When PdNiY2Si (space group #8) is calculated with LAK (remark: doubtful: it includes the strain energy of another functional's geometry), the mixing energy relative to Y2Ni2Si and Y2Pd2Si in the Immm structure is 0.137 meV atom⁻¹.